First-principles data

Within BEEF-vdW on rescaled rev-vdW-DF2 geometries, Ta-doped Mo(111) (one substitutional Ta in the topmost layer) (remark: the same calculation in rev-vdW-DF2 missed its lab check on pure metals) is found to have an E_sub (Ta replacing Mo, solid Ta and Mo as references) of -0.08 eV and an impurity segregation energy, E(this site) − E(same site type 5.2 Å deep) of 0.29 eV.
Within rev-vdW-DF2, the reaction SiF2I2* → SiF2I* + I* on Si-terminated hexagonal MoSi2(10-11) (remark: this method missed its lab check) is found to have an intrinsic activation energy of the surface step, from the adsorbed reactant of 0.37 eV and an E_TS relative to the gas-phase reactant of -0.18 eV.
An O atom (bonded to 1 In, 1 Ga and 1 Zn; 2.72 Å from the defect) at an O vacancy with one H 3.0 Å away (charge -1; as H on metal; the missing O was bonded to 1 In and 2 Zn; the metals nearest to the vacant site are In at 1.5 Å, Zn at 1.7 Å, Zn at 2.6 Å, Ga at 3.1 Å and Zn at 3.1 Å) in amorphous In-Ga-Zn-O (In:Ga:Zn = 1:1:4) was studied in HSE06 on r2SCAN geometries (remark: such values missed their lab check; a learned potential made the glass; metals trap two of the electrons, and in HSE06 such forms are almost never as stable as charge +1; the sign means little, as η is near 1), where its C_Q(¹⁷O) equals 5.08 MHz.
Within DFT-r2SCAN, an O atom (bonded to 2 Ga and 1 Zn; 3.44 Å from the defect) at an O vacancy (charge +2; the missing O was bonded to 2 Ga and 1 Zn; nearest metals Ga at 2.0 Å, Ga at 2.1 Å, Zn at 2.5 Å, Ga at 3.6 Å and Zn at 3.7 Å) in amorphous Ga-Zn-O with Ga:Zn = 5:1 (remark: not checked against measurements; a learned potential made the glass; without the cell's charged background, about 0.2 eV higher per unit of positive charge; with the core hole its sign may differ) is found to have an initial-state O 1s core-level shift (CLS) from the mean O binding energy in the defect-free film of -0.08 eV and an O 1s BE shift (initial state only, same atom, defective minus pristine) of 0.08 eV.
Y–O bond cleavage in YCl2(H2O)-OY(OH)2(H2O) (a cluster model of Y2O3) by HCl in aqueous solution (3 further explicit waters, etchant at 1 mol/L, its parts already together, a path on which the metal first binds the new group) was studied in r2SCAN-D4/SMD//B3LYP-D4 (remark: this method missed its lab check; includes the metal's uptake of water; the metal may hold too few waters; forms with a further bridge, which can be much lower, were left out), where its intermediate free energy referenced to the free reactants (bond not yet broken, entering group other than water bonded to the metal, 25 °C) equals -141.3 kJ mol⁻¹, its free energy of the second transition state (Y–O bond breaking) relative to the isolated reactants at 25 °C equals -93.9 kJ mol⁻¹ and its G(product complex) − G(separated reactants) at 25 °C equals -104.8 kJ mol⁻¹.
Within binary-encounter-Bethe (BEB) theory on G0W0 levels//ωB97X-D3(BJ), gaseous SbF2 (name: antimony difluoride) (remark: not checked against measurements) is found to have an electron-impact ionization rate constant (Maxwellian EEDF, T_e = 2 eV) of 1.8e-16 m³/s, an electron-impact ionization rate constant (Maxwellian EEDF, T_e = 3 eV) of 1.2e-15 m³/s, an electron-impact ionization rate constant (Maxwellian EEDF, T_e = 5 eV) of 7.6e-15 m³/s and an electron-impact ionization rate constant (Maxwellian EEDF, T_e = 10 eV) of 4e-14 m³/s.
A C atom (in C2H5Zn; bonded to 3 H and C) of the adsorbed product of the step ZnEt2 → ZnEt* + Et* on clean (111) surface of platinum (coverage 0.94 per nm²) was studied in r2SCAN on r2SCAN+rVV10 geometries (remark: the program warned about the relaxation's electronic state; the product may have lower forms), where its Bader atomic charge q(C) in the electronic ground state equals 0.00 e, its Bader charge on C in the core-hole state, including the charge of the hole equals -1.08 e and its screening electrons gained by the adsorbate with the core hole (Bader count, which overstates charge transfer) equals 0.48.
Within rev-vdW-DF2, CH3 adsorbed on O-precovered Ru(10-15) with 8.9 O atoms per nm² (1.35 nm² cell) (remark: the layer rearranges into a higher form than its reference, and a lower one may exist; the search may have missed a lower arrangement of the layer) is found to have a net charge of the adsorbed species by Bader analysis of -0.15 e, a change in work function due to adsorption of -0.28 eV and a highest harmonic wavenumber of the adsorbate of 3048 cm⁻¹.
The etch step HF(g) → F (on 1 Al) + H (on 1 O) (HF splitting its H-F bond, starting over Al and O) on hydroxylated (1-102) surface of α-Al2O3, with terminal and bridging OH at 4.1 and 4.1 nm⁻² respectively (1.22 nm² cell) was studied in r2SCAN+rVV10 (remark: charges from the smooth valence density), where its overall Bader (AIM) charge on the atoms of gas-phase origin with the products adsorbed on the surface equals -0.20 e.
Within HSE06 ΔSCF on r2SCAN+rVV10 geometries, an F atom (bonded to 3 Zn of the surface) of reacted HF (split into F (on Zn) and H (on O)) on fluorinated wurtzite ZnO(10-10), with 11.9 F per nm² (coverage 0.75 per nm²) (remark: its lab check passed, but had no case like this; the surface is metastable, as it has a lower form; other products may be lower) is found to have an E_B(F 1s) (adsorbate-free surface E_vac = 0, calibrated to one experimental line) of 691.55 eV.
the cleavage of the Si–N bond of the silicon nitride cluster model Si(OH)3-NHSiH3 by HF in aqueous solution (no further explicit waters, etchant at 1 mol/L, associative path) was studied in ωB97M-V/SMD//B3LYP-D4 (remark: this method missed its lab check), where its ΔE_elec of the reactant complex vs. separated reactants equals -29.1 kJ mol⁻¹, its relative electronic energy of TS1 (Si–F formation and H transfer, separated reactants set to zero) equals 3.4 kJ mol⁻¹, its ΔE_el(separated reactants → intermediate adduct) equals -97.4 kJ mol⁻¹, its electronic energy of the second saddle point (Si-N breaking) relative to the separated-reactant asymptote equals -71.0 kJ mol⁻¹ and its E_elec(PC) rel. to isolated reactants equals -93.2 kJ mol⁻¹.
the transition state for the gas-phase protolysis reaction GeCl2(NH2)2 + NH3 → GeCl(NH2)3 + HCl (singlet path) was studied in ωB97X-D3(BJ), where its length of the developing hydrogen–chlorine bond equals 1.47 Å and its Mayer bond order of the forming H-Cl bond equals 0.67.
Within r2SCAN on r2SCAN+rVV10 geometries, an isolated slab with 8 metal-atom layers built from bulk P21/c HfO2 in the (101) orientation (with 3 H2O taken up on each face per 41 Å² cell) (remark: the same calculation in r2SCAN+rVV10 missed its lab check) is found to have a surface formation energy (mean of both faces, relative to the crystal and free H2O at 0 K) of -0.01 J m⁻² and a reaction energy per H2O taken up by the bare film (negative if exothermic) of -1.595 eV.
hexagonal Pd2Si (P-62m) (Fe2P-type structure, in shear on (01-10) along [0001], other stresses relaxed) was studied in DFT-r2SCAN (remark: past the first instability in r2SCAN), where its normal strain ε_n across the shear plane at γ = 18.4% equals 6.5 %, its normal strain ε_n across the shear plane at γ = 19.2% equals 6.9 % and its normal strain ε_n across the shear plane at γ = 21% equals 7.1 %.
gaseous HfH3F was studied in ωB97X-D3(BJ), where its molecular dipole moment equals 0.53 D.
interstitial O in amorphous In-Ga-Zn oxide (In:Ga:Zn = 1:2:1) (mean over sites, Fermi level at the conduction band minimum, against ½O2) was studied in DD-PBE0 (remark: a learned potential made the glass; not checked against measurements, and a related check on crystals missed), where its energy required to form the defect in charge state -2 equals -2.32 eV.
Within PBEsol on r2SCAN geometries, Rh impurity in orthorhombic MoN (Pnma) (rich limits set by the pure elements or spontaneous vacancies, ignoring other compounds) (remark: the same calculation in r2SCAN missed its lab check; the perfect host can distort, which makes this less sure; this route is in doubt) is found to have an equilibrium E_a for Mo-vacancy-assisted diffusion from the ground-state site, Mo-rich of 3.80 eV and an activation energy for Mo-vacancy-mediated diffusion at equilibrium under N-rich conditions, referenced to the most stable site of 2.72 eV.
the reaction Ni(acac)2* + H* → Ni(acac)* + Hacac* on Al-terminated NiAl(100) (Hacac: acetylacetone (enol), acac: acetylacetonate) was studied in RPBE//rev-vdW-DF2 (remark: this method puts whole depositions too far uphill), where its ΔE of reaction with adsorbates at infinite separation equals -0.29 eV.
Within DFT-HSE06, a regular O atom (as a self-trapping site) near the interface of amorphous HfO2 on amorphous SiO2 (1.1 Å into the amorphous HfO2 from interface 1, at a site bonded to 2 Hf) (remark: one site in one model; a metastable level; the glass itself may hold the carrier; this method missed its lab check) is found to have a (+2/+1) charge transition level above the a-HfO2 VBM of 0.57 eV, a depth of the (+2/+1) defect level below the conduction band edge of amorphous HfO2 of 4.98 eV, a (+2/+1) charge transition level above the a-SiO2 VBM of 1.39 eV, a depth of the (+2/+1) defect level below the conduction band edge of amorphous SiO2 of 6.08 eV, a (+1/0) charge transition level above the a-HfO2 VBM of 0.13 eV and a depth of the (+1/0) defect level below the conduction band edge of amorphous HfO2 of 5.43 eV.
Within DFT-HSE06, interstitial O near the Al2O3–In0.5Ga0.5As(001) interface (As-terminated In0.5Ga0.5As) (3.1 Å into the In0.5Ga0.5As from interface 1, the upper As-terminated (001) face of In0.5Ga0.5As against Al2O3, bonded to 1 As + 1 Ga at charge 0, bonded to 1 Al + 1 Ga at charge -2) (remark: one site in one model; its depth differs with its charge) is found to have a net spin magnetic moment in charge state -1 of 1 μ_B, an O–Al bond length, the shortest bond of the O atom, in charge state -1 of 1.730 Å, an intrinsic atomic orbital charge, O atom, q = -1 of -0.89 e and a largest Hirshfeld atomic magnetic moment, on As, in charge state -1 of 0.58 μ_B.
the C interstitial near the SiO2/Si(001) interface (model 2) (1.3 Å into the Si from interface 1, bonded to 3 Si at charge +1, bonded to 3 Si at charge -2) was studied in HISS (remark: one site in one model; includes a wider rearrangement of the stack; the defect moves or rebonds away from this site; the same calculation in HSE06 missed its lab check), where its E_t − E_v (+1/0), Si equals 0.16 eV.
A pair made of an oxygen-site vacancy and an yttrium-for-zirconium substitution in HfZrO4 (Pc) (on the O site with 1 Hf + 2 Zr neighbours at a mean 2.11 Å, net spin 1 μB at charge 0 and 0 μB at charge -1, in a metastable form at charge -1) was studied in DFT-r2SCAN (remark: the pair isn't bound at some charges; the host also self-traps holes; such energies were too low in their lab check), where its photon energy of vertical emission on hole capture at charge -1, if radiative equals 2.84 eV and its optical ionization energy (vertical) for hole detrapping from charge 0 equals 4.44 eV.
Within r2SCAN+rVV10, NH2 on the hydrogen-terminated diamond (111) surface (one H per top-layer C atom) (coverage 1.14 per nm², intact) (remark: at best metastable, as a reacted form is lower in r2SCAN+rVV10) is found to have a net charge of the adsorbed species by Bader partitioning of -0.06 e, a vacuum level shift ΔE_vac due to adsorption of 0.15 eV and a modulus of the adsorbate's Hirshfeld-projected spin magnetic moment of 0.89 μ_B.
an isolated slab with 6 metal-atom layers built from bulk P21/c Hf0.5Zr0.5O2 in the (001) orientation (Hf and Zr in alternate planes, 2×1 cell, bare, doped with 1 Si for Hf per 53 Å² cell, dopants in the second cation layer at the face with the lower vacuum level before doping) was studied in r2SCAN+rVV10 (remark: not checked against measurements), where its Si dopant formation energy with α-cristobalite as the source and m-HfO2 as the sink equals 1.158 eV per Si and its change in vacuum level difference upon doping (initially higher-E_vac face minus initially lower-E_vac face) equals -0.07 eV.